First-principles data

compound	space group	system	functional	result
rhombohedral SiCl3	R-3	biaxially strained by -0.8% in the (0001) plane	PET-MAD-S 1.6+D3(BJ) (machine-learned potential)	V/N 28.2 Å³/atom
monoclinic MnNi6	C2/m	-	PBEsol	magnetization M 0.87 μ_B/atom